We ran PBEsol on ordered CsCl0.5Br0.5 in P4/mmm and found that its formation energy per atom is -1.95 eV atom⁻¹.
When Sn2Si3C5 in R3m is calculated with PBE, the formation energy per atom is 0.41 eV atom⁻¹.
When O6 Sr2 Ti1 Zr1 in P4mm is calculated with PBE, the formation energy per atom is -3.32 eV atom⁻¹.
We ran PBEsol on F1 H2 In1 in P4/mmm and found that its formation energy per atom is -0.62 eV atom⁻¹.